We ran r²SCAN+rVV10 on VO2F in Cmcm and found that its formation energy is -2.6 eV/atom. We ran r2SCAN on trigonal CdGa4ON4 in P3m1 (spin-restricted) and found that its formation energy is -0.7 eV/atom. We ran r2SCAN on AuInO2 in R-3m and found that its formation energy is -1.2 eV/atom. When orthorhombic SmPd5Au4 in Cmmm is calculated with r2SCAN, the formation energy is -0.4 eV/atom. When orthorhombic Cs5NiO4 in Pbca is calculated with r²SCAN+U, the formation energy is -1.2 eV/atom. We ran r²SCAN+rVV10 on Ag3Al5Se9 in Pna21 and found that its formation energy is -0.8 eV/atom. We ran r²SCAN+rVV10 on HgGa2Si6Se2 in P-3m1 and found that its formation energy is -0.2 eV/atom. We ran r2SCAN on rhombohedral LiGa6Si in R-3m and found that its formation energy is -0.1 eV/atom. When Sr2CuO2Cl in R-3m is calculated with HSE06+D3, the formation energy is -2.3 eV/atom. We ran r2SCAN on tetragonal CaYSe2 in P4/mmm and found that its formation energy is -2.1 eV/atom. We ran r2SCAN on tetragonal CsBa2Pd2Si15 in I-4 and found that its formation energy is -0.2 eV/atom. When Cs2HgGe2 in C2/m is calculated with r²SCAN+rVV10, the formation energy is -0.1 eV/atom. We ran r2SCAN on tetragonal Na5Ba4SrMg5Ga5Se20 in I-4 and found that its formation energy is -1.5 eV/atom. We ran PBE0 on monoclinic LuZn3Hf3F21 in C2/c and found that its formation energy is -3.5 eV/atom. We ran LDA on Cu6GeAs in Fm-3m and found that its formation energy is 0.0 eV/atom. We ran r2SCAN on rhombohedral Sn3Sb2Te2 in R-3m and found that its formation energy is -0.1 eV/atom.